DFT results

* lanthanum copper oxyselenide (space group P4/nmm, tetragonal), (100) face, t_film = 4.0 Å: PBEsol surface energy 0.74 J/m²
* AlGa2P2As (space group Imm2, orthorhombic), O dopant on a P site (next to 2 Al and 2 Ga), sublattice concentration 1/10: LDA (remark: doubtful: it includes the strain energy of another functional's geometry) substitution energy -1.44 eV
* WMo2Si6 (space group C222, orthorhombic), neutral W monovacancy, 36-atom host supercell: r2SCAN+rVV10 computed gap between filled and empty levels 0.000 eV
* cubic gallium arsenide, (110) face, t_film = 12.2 Å: PBE mean distance to the nearest neighbour 2.474 Å, distance between the film's outermost nuclei 10.66 Å, shortest distance between two atoms 2.457 Å
* InAl2As2P (space group P3m1, trigonal), neutral In-on-P antisite, 54-atom host supercell: r2SCANh (remark: doubtful) computed widest gap near the Fermi level 0.719 eV, computed gap between filled and empty levels 0.719 eV, net spin moment of the cell 2 μB
* ordered Cd0.5Hg0.5Br2 (space group P-4m2, tetragonal), Al dopant on a Cd site, (001)-oriented, in-plane biaxial strain of +2%, 1 of 4 sites doped: PBE+D3(BJ) lattice constant a 4.257 Å, lattice constant c 10.78 Å, mean distance from the doped site to its 4 nearest neighbours 2.353 Å, change in volume per atom -2.429 %
* Ga3Al3Sb3Bi2As (space group Cm): PBE mean distance from Bi to its 4 nearest neighbours 2.766 Å, mean distance from As to its 4 nearest neighbours 2.524 Å
* Ga4P2SbAs (space group I-4): r2SCAN+D3(BJ)-ATM volume 22.5 Å³ per atom
* CdCl2-type cadmium bromide, two-dimensional crystal, 3-layer: MS2 ionization energy 7.46 eV
* TiHf2NbO8 (space group Pmmm): PBEsol formation energy -3.14 eV per atom
* CuAgBr2 (space group R3m), (11-20) surface, 4.1 Å film: PBEsol electron affinity 3.64 eV
* L12 Fe3Pt (space group Pm-3m, cubic), (111) face, t_film = 6.4 Å: PBEsol density of states within about 0.2 eV of the Fermi level 1.311 states/eV per atom, spin polarisation near the Fermi level -64.01 %, largest spin moment on one atom 2.801 μB
* VSnH (space group P-6m2, hexagonal), (11-20) face, t_film = 6.5 Å: revPBE (remark: doubtful: it includes the strain energy of another functional's geometry) surface energy 1.07 J/m²
* Sc2Ge2Se5 (space group P-3m1, trigonal), two-dimensional crystal, 1-layer: HSE06 computed smallest direct gap 1.456 eV
* Al3P2As (space group P3m1, trigonal), (11-20) face, t_film = 3.9 Å: RPBE+D3 (remark: doubtful: it includes the strain energy of another functional's geometry) surface energy 0.80 J/m²
* monoclinic GaAlO3, (100) face, t_film = 11.7 Å: PBEsol mean distance to the nearest neighbour 1.844 Å, distance between the film's outermost nuclei 9.845 Å, shortest distance between two atoms 1.810 Å
* ordered PbSe0.5Te0.5 (space group R-3m, rhombohedral), P dopant on a Se site, sublattice concentration 1/7: PBE lattice constant a 4.493 Å, lattice constant c 22.14 Å, mean distance from the doped site to its 6 nearest neighbours 2.960 Å, change in volume per atom -1.690 %
* In3Ga3PAs5 (space group P3m1, trigonal): PET-OMat-S (machine-learned potential) bulk modulus 53 GPa
* HfZr4TaNbN7 (space group Cm): PBE density 9.312 g/cm³, mean distance to the nearest neighbour 2.237 Å, lattice constant a 10.61 Å, lattice constant b 3.204 Å, lattice constant c 9.644 Å, β of the conventional cell 95.55 °
* ordered Cd0.4Zn0.6S (space group R3m, rhombohedral), (11-20) face, t_film = 6.0 Å: PBE surface energy 0.35 J/m²
* ordered In0.5Ga0.5Sb (space group P3m1, trigonal): PET-OMAD-S (machine-learned potential) elastic constant C44 18.55 GPa, Poisson's ratio (Hill average) 0.293, Vickers hardness (empirical estimate) 3.163 GPa, longitudinal speed of sound in a polycrystal 3.566 km/s, transverse speed of sound in a polycrystal 1.928 km/s, elastic Debye temperature 202.8 K
* hexagonal diamond Si (space group P63/mmc): PBE lattice constant a 3.855 Å, lattice constant c 6.371 Å, density 2.275 g/cm³, mean distance to the nearest neighbour 2.366 Å, shortest distance between two atoms other than H 2.366 Å; vs observed: a = 3.8, c = 6.28 Å (δ-Si, α-La type, decompressed from β-Si); Si (α): density 2.33 g/cm³ (298 K)
* ordered In0.75Ga0.25P (space group Cm, monoclinic), (010) face, t_film = 8.1 Å: r²SCAN ionization energy 5.62 eV
* Mo6PtAl (space group Pm-3), neutral Mo vacancy, 32-atom cell: PBEsol density of states within about 0.4 eV of the Fermi level 0.759 states/eV per atom